DFT results

We ran r²SCAN on CsRu2O8 (space group R-3m) and found that its resistivity times mean free path along worst axis is 78.8 ×10⁻¹⁶ Ω m² and its spin polarisation of current is 100 %.
We ran r²SCAN on Sc2Pt2Al (space group C2/c) and found that its nearest neighbours (Pt–Al) is 2.51 Å and its nearest neighbours (Sc–Pt) is 2.75 Å.
When Ta2RuSi2 (space group P4/mbm) is calculated with r²SCAN, the reflectance (450 nm) is 49 %, the reflectance (550 nm) is 50 %, the reflectance (633 nm) is 51 % and the reflectance (650 nm) is 51 %.
When C32H26N2O4 (space group P-1) is calculated with HSE06, the theoretical band gap is 1.38 eV.
When K4PH (space group C2/c) is calculated with r2SCAN+rVV10 shifted to the HSE06 gap, the theoretical onset above band gap is 0.10 eV, the onset of direct absorption at 10 per μm is 1.48 eV, the direct absorption at 589 nm is 20 per μm and the efficiency of an ideal solar cell 0.5 μm thick by direct absorption is 29.7 %.
When Ca2FeSbO6 (space group I4/m) is calculated with r²SCAN, the mean spins with what they induce (Fe) is 4.93 μB.
We ran r²SCAN on Ti2Pd6Cu (space group Fmmm) and found that its unscreened plasma energy of free electrons is 3.18 eV, its least unscreened plasma energy over polarisations is 2.61 eV, its lowest plasmon is 9.20 eV, its sunlight absorbed by an opaque piece is 40 %, its daylight through a 10 nm film is 16 % and its width of hyperbolic range is 0.00 eV.
When CaCoSi2 (space group P21/m) is calculated with r²SCAN, the mean interband ε2 from 800 to 2500 nm is 22.
We ran r²SCAN on CuScSe2 (space group P2/m) and found that its mean Bader basin volume (Cu) is 13.9 Å³, its mean Bader basin volume (Sc) is 10.8 Å³ and its mean Bader basin volume (Se) is 29.3 Å³.
We ran r²SCAN on ScMg5In2 (space group Amm2) and found that its mean Bader charge (Sc) is 1.16 e, its mean Bader charge (Mg) is 1.07 e and its mean Bader charge (In) is -3.26 e.
We ran r2SCAN+rVV10 on BiTeSe (space group C2/m) and found that its electrons per atom (filled shells, Bi 6s) is 1.9, its band centre from the valence band top (filled shells, Bi 6s) is -10.66 eV, its electrons per atom (filled shells, Bi 6p) is 2.5, its electrons per atom (filled shells, Te 5s) is 1.9, its band centre from the valence band top (filled shells, Te 5s) is -10.98 eV and its electrons per atom (filled shells, Te 5p) is 4.2.
We ran r²SCAN on NbMoSi4 (space group P2) and found that its states at the Fermi level per eV per atom of its element (Nb 4d) is 0.64, its states at the Fermi level per eV per atom of its element (Mo 4d) is 0.66 and its states at the Fermi level per eV per atom of its element (Si 3p) is 0.058.